| Compound | Symmetry | Case | Method | Remark | Result |
|---|---|---|---|---|---|
| calcium-doped wurtzite ZnS (33.3% of cation sites) | - | unstressed single-domain crystal, disorder represented by a single Zn₃₂Ca₁₆S₄₈ quasirandom cell | r²SCAN+rVV10 | not checked against measurements; uncertain, as one strain is very soft | piezoelectric coefficient d33 22.3 pm/V; piezoelectric coefficient d31 -8.3 pm/V; piezoelectric coefficient d15 -19.8 pm/V |
| amorphous In-Ga-Zn-O (In:Ga:Zn = 2:1:1) | - | O atom (bonded to 3 In and 1 Ga; 3.41 Å from the defect) at an O vacancy with one H 3.4 Å away (charge -1; as H on metal; the missing O was bonded to 3 In and 1 Zn; the metals nearest to the vacant site are Ga at 1.6 Å, In at 1.7 Å, In at 2.4 Å, Zn at 3.0 Å and In at 3.6 Å) | HSE06 on r²SCAN geometries | such values missed their lab check; a learned potential made the glass; metals trap two of the electrons, and in HSE06 such forms are almost never as stable as charge +1 | ¹⁷O C_Q 1.94 MHz |
| aqueous conversion of [Mn(C2H3O2)2(H2O)3] (distorted octahedral, sextet, ligand bound by 3 carboxyl O) to [Mn(C2H3O2)2(H2O)2] (octahedral, sextet, ligand bound by 4 carboxyl O) | - | balanced by liquid water; ligand, in any protonation state: acetate | PBE0-D3(BJ)/SMD//B3LYP-D4 with no outer waters | not checked against measurements | standard Gibbs free energy change at 25 °C 2.5 kJ/mol |
| HI* → H* + I* on F-precovered Ru(0001) (11.8 F/nm²) | - | surface cell area 1.02 nm² | harmonic transition-state theory on r²SCAN+rVV10//rev-vdW-DF2 | the same calculation in rev-vdW-DF2 missed its lab check on clean surfaces' barriers; any barrier to entering the layer is left out | log10 of the probability of reaction per impinging gas molecule at 300 °C, provided the layer does not block it -1.2 |
| the gas-phase protolysis AlH(CH3)I + HI → AlHI2 + CH4 | - | - | PBE0-D3(BJ)//ωB97X-D3(BJ) | the same calculation in ωB97M-V missed its lab check on activation energies | Δ‡H at 298 K (singlet PES, referenced to separated reactants) -2.2 kJ/mol |
| TS for inward diffusion of P at Rh(111) | - | 1.8 P atoms/nm² coverage, between the energetically preferred surface site and the preferred site 2.15 to 4.3 Å below the surface | rev-vdW-DF2 | the saddle leads to a state with a displaced host atom | lower transverse-mode frequency of phosphorus in the rigid-lattice approximation 323 cm⁻¹; P vibrational frequency (higher of two transverse modes, frozen lattice) 464 cm⁻¹ |
| wurtzite BeO | P63mc | interstitial Pd | r²SCAN with HSE06 band edges | a lower state may be missing; less sure for a partly filled d or f shell; an unsure finite-size correction; the host's gap may be too narrow | (2-/4-) defect level above the top of the valence band 9.21 eV; (2-/4-) defect level below the bottom of the conduction band 0.35 eV |
| (2×1)-reconstructed Si(100) surface with each dimer capped by one OH and one H and all OH on the same side of the row | - | band of the Mo-O stretch of O bonded to Mo and Si (mixed with the Si-O stretch of O bonded to Mo and Si; one mode per cell) at the reacting site before the step O-H* + O-MoO2Cl* → (O)2MoO2* + HCl (earlier: MoO2Cl2 binds at O-H and loses Cl as HCl), cell area 1.2 nm² | PBEsol | not checked against measurements; another conformer than in r2SCAN+rVV10 | per-cell infrared absorption intensity for light polarized normal to the surface 200 km/mol |
| 4H-SiC | P6₃mc, No. 186 | P interstitial defect (Pᵢ), 4H polytype, charge state +1 | PBEsol (partly with r²SCAN force constants) + T-matrix | not checked against measurements; the defect's scattering is probably a little low; a charged defect's resonance can depend on the cell's size; from a small supercell, whose images affect the defect strongly | first (lowest) phonon-scattering resonance frequency, from phase shifts, whether sharp or broad 4.9 THz |
| a single Zr adatom on bare α-quartz SiO2(0001), closed by siloxane bridges | - | - | r²SCAN+rVV10 | - | shortest distance to an O atom at the most stable adsorption site 2.67 Å; height above the topmost atom of the clean surface at the most stable adsorption site 1.91 Å; Bader charge at the most stable site 0.21 e; magnitude of the adatom's Hirshfeld magnetic moment (spin only) at the lowest-energy site 3.49 μB |
| wurtzite AlN | P63mc | Zr on Al's site next to Zr on Al's site, charge -1, spin 1/2, about Cs symmetry, nucleus: Zr with 5 N at 2.10 to 2.79 Å, part of the defect, 2.79 Å from the atom with the most spin | HSE06 | not checked against measurements | ⁹¹Zr quadrupole coupling constant CQ -27.6 MHz; quadrupole asymmetry parameter 0.64 |
| gas-phase dissociation TiH(iPr)3⁺ (rearranged) → TiH(iPr)2⁺ + iPr | - | - | ωB97M-V//ωB97X-D3(BJ) | not checked against measurements | dissociation energy at 0 K 2.38 eV |
| bare rutile SnO₂(110) | - | ordered monolayer of the sulfonic acid C6H6O3S (R-SO3H → RSO3* + H*, R = phenyl, H* on a surface anion) | r²SCAN+rVV10 on rev-vdW-DF2 geometries | not checked against measurements; sensitive to the slab's thickness; a small difference, which magnifies errors; at one density or more, not every molecule is bonded to the surface | grafting energy per additional molecule between grafting densities of 3.11 and 4.66 nm⁻² (negative = favourable) -1.1 eV |
| tetragonal HfSiO₄ | I4₁/amd, No. 141 | Ti–vacancy complex (Ti_Hf–Va_Hf), q = -2 | r²SCAN | such values missed their lab check | defect-induced change in the 1s binding energy of one oxygen atom 1.2 Å from the center of the defect (initial-state model, relative to the perfect crystal) -0.49 eV; defect-induced change in the 1s binding energy of one oxygen atom 1.9 Å from the center of the defect (initial-state model, relative to the perfect crystal) 1.47 eV; initial-state O 1s core-level binding energy shift relative to the pristine crystal, averaged over 2 atoms at 2.6 Å from the defect center (lower value of 2 inequivalent site types at that distance) -0.47 eV; initial-state O 1s core-level shift (CLS, binding-energy scale) from pristine bulk for one atom in the shell 2.6 Å from the defect center, higher in value of the shell's 2 site classes -0.22 eV; initial-state O 1s core-level binding-energy shift relative to the perfect crystal (single atom 2.8 Å from the defect center, lower value of the 2 inequivalent sites at that distance) -1.96 eV; initial-state O 1s core-level shift (CLS, binding-energy scale) from pristine bulk for one atom in the shell 2.8 Å from the defect center, higher in value of the shell's 2 site classes -1.75 eV |
| pre-reactive complex for the oxidative addition reaction Ru(CH₂CHCH₂)₂ + CH₄ → RuH(CH₂CHCH₂)₂(CH₃) in the gas phase | - | multiplicity = 1 | ωB97X-D3(BJ) | - | S − S(separated reactants) at 298 K and 1 bar -128.1 J/(mol K); Σq_Hirshfeld (atoms of reactant 1) -0.06 e |
| Si₂H₆* + I* → SiH₃SiH₂* + HI* on Si-terminated NbSi₂(101̄2) with an I precoverage of 5.2 per nm² | - | surface cell area 1.53 nm² | r²SCAN+rVV10//rev-vdW-DF2 | not checked against measurements; the surface itself rearranges; an adsorbed state may be short-lived; the layer rearranges into a higher form than its reference, and a lower one may exist | ΔE of reaction with adsorbates at infinite separation 0.51 eV |
| monoclinic ZrO₂ | P2₁/c, No. 14 | Si–Sr complex (Si_Zr–Sr_Zr), charge -1, spin 1/2, about C1 symmetry, nucleus: Zr with 7 O at 2.08 to 2.27 Å, 2.27 Å from the atom with the most spin | HSE06 | this charge is never the stable one; the isotropic part is numerically unsure by about 3 MHz; the isotropic part lacks core polarization | smallest-magnitude principal value of the ⁹¹Zr hyperfine tensor 9.88 MHz; ⁹¹Zr hyperfine interaction tensor eigenvalue of second-largest magnitude 10.8 MHz; ⁹¹Zr hyperfine interaction tensor eigenvalue of greatest magnitude 11.4 MHz |
| Ia-3 phase of In₂O₃ with tantalum incorporated at 1.56% of its indium sites (4.8×10²⁰ dopants per cm³) | - | dopants neutral and periodically repeated, 6-fold coordinated by O, cell held at the undoped r2SCAN lattice, Wyckoff site symmetry 2 | r²SCAN | not checked against measurements; another form is close in energy, and other methods may prefer it | linear lattice strain per unit dopant concentration 2.53 Å³; theoretical shift in band-gap energy when only the dopants' lattice strain is included -0.021 eV |
| the reaction CH3CH2OH* + F* → CH3CH2O* + HF* on Pt(111) | - | - | rev-vdW-DF2 | - | TS O···H distance (bond cleavage) 1.40 Å; r(H···F) of the newly forming bond in the transition structure 1.02 Å; magnitude of the TS imaginary frequency with the slab atoms held fixed 32 cm⁻¹; transition-state net Bader charge of the adsorbate -0.42 e; E_ZPE(TS) − E_ZPE(IS) -0.06 eV |
| FE Hf₀.₅Zr₀.₅O₂(111) (Pca2_1) between (111)-oriented platinum plates with no voltage across them | - | 6 cation planes thick, ordered alloy, fcc Pt strained to fit the film, abrupt single-domain model, polarization counted from cubic fluorite, with 1/2 N added for each outermost cation at its top interface, polarized toward the top interface, at the interface that the polarization points away from | r²SCAN+rVV10 | not checked against measurements; an electrode reconstructed | N_contacts/A for Zr(film)–Pt(electrode) 8.8 per nm²; minimum distance between Zr in the film and Pt in the electrode 3.08 Å; average Zr(film)–Pt(electrode) contact distance 3.33 Å |
| amorphous In-Ga-Zn-O (In:Ga:Zn = 1:3:6) | - | metal with a share of the trapped electrons at an O vacancy holding one H (charge -1; with two electrons trapped on metals) | r²SCAN ΔSCF | not checked against measurements; a learned potential made the glass; most sites may ionize in a larger cell; some sites include a lasting rearrangement of the glass; most sites are probably less stable than at charge +1 | dispersion (1 s.d.) of zinc 2p core-level shifts among the 21 such sites occupied by zinc 0.28 eV |
| gaseous GeCl2(OH)2 | - | - | ωB97X-D3(BJ) | - | μ 0.75 D |
| HfZrO₄ | Pc, No. 7 | Sc–H complex (Sc_Hf–Hᵢ), polar orthorhombic phase, Hf and Zr in alternate (001) planes, charge +1, spin 1/2, about C1 symmetry, nucleus: Zr with 7 O at 2.02 to 2.28 Å, 2.28 Å from the atom with the most spin | HSE06 | the isotropic part is numerically unsure by about 3 MHz; the isotropic part lacks core polarization | smallest-magnitude principal value of the ⁹¹Zr hyperfine tensor 7.29 MHz; ⁹¹Zr hyperfine interaction tensor eigenvalue of second-largest magnitude 7.58 MHz; ⁹¹Zr hyperfine interaction tensor eigenvalue of greatest magnitude 8.31 MHz |
| diamond-cubic Ge | Fd-3m | Sb on Ge's site next to a vacancy of Ge, at the measured lattice, charge 0, spin 1/2, about Cs symmetry, nucleus: Ge with 4 Ge at 2.45 to 2.47 Å, 2.47 Å from the atom with the most spin | r²SCAN on HSE06 geometries | - | spin density integrated over the atom's Voronoi cell 0.042 electrons |
| In₂O₃(111) (bixbyite, hydroxylated, 3.4 bridging OH per nm²) | - | reaction O-H* + SiCl4 → O-SiCl3* + HCl (first ligand exchange), 1.78 nm² supercell | r²SCAN+rVV10 | the saddle covers only a later part of the step | zero-point correction to the activation barrier (from the start of the path) -0.07 eV; vibrational zero-point contribution to the saddle-point energy relative to the reactants at infinite separation -0.07 eV |
| ZrO₂:(Sc,W) in the polar Pca2₁ phase, on 12.5% and 6.25% of cation sites respectively | - | no applied stress, one SQS realization with cell contents Zr₂₆Sc₄W₂O₆₄ | r²SCAN+rVV10 | not checked against measurements | tr(ε∞)/3 5.13 |
| amorphous In-Zn-O with In:Zn = 1:3 | - | O atom (bonded to 2 In and 1 Zn; 2.64 Å from the defect) at an O vacancy holding two H (charge 0; as two H on metals; the missing O was bonded to 3 In and 1 Zn; nearest metals In at 1.7 Å, Zn at 2.3 Å, In at 2.4 Å, In at 2.7 Å and In at 3.6 Å) | r²SCAN | not checked against measurements; a learned potential made the glass; with the core hole its sign may differ | ΔEB(O 1s, initial state) with respect to the pristine-film O average -0.44 eV; ΔEB(O 1s, initial state) with respect to the same site in the defect-free cell 0.02 eV |
| 8.2 S atoms nm⁻² on initially bare CoSi₂(111) ending in a Si-Co-Si trilayer | - | reaction H2S(g) → S(surface) + H2(g), 1.10 nm² surface cell | rev-vdW-DF2//r²SCAN+rVV10 | not checked against measurements; a rebuilt layer, which a real surface needn't reach | coverage-averaged reaction energy, 0 → this coverage -1.21 eV |
| atomic Hf on a single HfS₂ sheet (1T polytype, isolated adatom) | - | - | PBEsol | the same calculation in r2SCAN+rVV10 missed its lab check on metal adatoms | adsorption energy relative to the free atom (negative = bound) -5.848 eV |
| amorphous Ga-Zn-O with Ga:Zn = 5:1 | - | Zn atom (bonded to 4 O; 3.74 Å from the defect) at an O vacancy holding one H (charge -1; as H on metal; the missing O was bonded to 3 Ga; nearest metals Ga at 1.6 Å, Ga at 1.7 Å, Ga at 2.1 Å, Ga at 3.2 Å and Ga at 3.6 Å) | r²SCAN | not checked against measurements; a learned potential made the glass; metals trap two of the electrons; without the cell's charged background, about 0.2 eV higher per unit of positive charge; with the core hole its sign may differ | ΔEB(Zn 1s, initial state) with respect to the pristine-film Zn average -0.14 eV; ΔEB(Zn 1s, initial state) with respect to the same site in the defect-free cell 0.10 eV |
| 6-cation-layer brookite TiO₂(010) slab in vacuum | - | Miller indices referred to a 9.2 × 5.4 × 5.1 Å cell, 2 HF adsorbed per 47 Å² surface cell on each side | one-shot HSE06 on r²SCAN+rVV10 orbitals and geometries | not checked against measurements; sensitive to the arrangement of H; one-shot gaps come out too wide in this compound; the k-mesh can miss a band edge | electron affinity χ on the side with the higher vacuum level 4.51 eV; E_vac − E_CBM on the side where the vacuum level is lower 4.12 eV; theoretical Eg (counting any surface states) 4.57 eV |
| the gas-phase protolysis SiH(CH3)3 + CH3CH2OH → Si(CH3)3(OCH2CH3) + H2 | - | - | transition-state theory with Eckart tunneling on PW6B95-D3(BJ)//ωB97X-D3(BJ) | the same calculation in ωB97M-V missed its lab check on rates | decadic logarithm of the reaction rate constant in cm³ per molecule per second at 100 °C in the high-pressure limit -34.3; decadic logarithm of the reaction rate constant in cm³ per molecule per second at 200 °C in the high-pressure limit -30.2; decadic logarithm of the reaction rate constant in cm³ per molecule per second at 300 °C in the high-pressure limit -27.5; decadic logarithm of the reaction rate constant in cm³ per molecule per second at 400 °C in the high-pressure limit -25.5 |